{"compound": "monoclinic ZrO2", "space_group": "P21/c", "system": "Ge on Zr's site next to interstitial O, charge +1, spin 1/2, about C1 symmetry, nucleus: Ge with 6 O at 1.84 to 1.97 Å, part of the defect, 2.69 Å from the atom with the most spin", "method": "r2SCAN on HSE06 geometries", "e²qQ/h of ⁷³Ge [MHz]": -12.7, "net unpaired spin inside the atomic Voronoi polyhedron [electrons]": -0.005}
{"compound": "4H-SiC", "system": "Ge dopant on a Si site next to a vanadium dopant on a Si site, 4H polytype, charge 0, spin 1/2, on the hexagonal site of Si and the quasi-cubic site of Si, about Cs symmetry, nucleus: Ge with 4 C at 1.95 to 1.97 Å, part of the defect, 3.14 Å from the atom with the most spin", "method": "HSE06 hybrid DFT", "e²qQ/h of ⁷³Ge [MHz]": -7.26, "EFG asymmetry (Vxx − Vyy)/Vzz": 0.03, "net unpaired spin inside the atomic Voronoi polyhedron [electrons]": -0.001, "p-projected spin magnetization within the atom's PAW sphere [electrons]": -0.001}
{"compound": "rutile GeO2", "space_group": "P42/mnm", "system": "Pd on Ge's site, charge -1, spin 1/2, about C2h symmetry, nucleus: Ge with 6 O at 1.87 to 1.92 Å, 3.42 Å from the atom with the most spin, mean of 2 alike", "method": "r2SCAN on HSE06 geometries", "e²qQ/h of ⁷³Ge [MHz]": 12.4, "net unpaired spin inside the atomic Voronoi polyhedron [electrons]": 0.001}
{"compound": "α-Al2O3", "system": "Ge–vacancy complex (Ge_{Al}–V_{Al}), charge -1, spin 1/2, about C1 symmetry, nucleus: Ge with 6 O at 1.84 to 1.95 Å, part of the defect, 7.94 Å from the atom with the most spin", "method": "r2SCAN on HSE06 geometries", "e²qQ/h of ⁷³Ge [MHz]": -7.46, "net unpaired spin inside the atomic Voronoi polyhedron [electrons]": 0.000}
{"compound": "bixbyite Y2O3", "system": "Ge–Ge complex (Ge_{Y}–Ge_{Y}), charge +1, spin 1/2, on the Y site with 6 O at a mean 2.28 Å and the Y site with 6 O at a mean 2.28 Å, about C1 symmetry, nucleus: Ge with 3 O at 1.82 to 1.89 Å, part of the defect and with the most spin", "method": "DD-PBE0 on HSE06 geometries", "remark": "this charge is never the stable one; the sign means little, as η is near 1", "e²qQ/h of ⁷³Ge [MHz]": 18.8}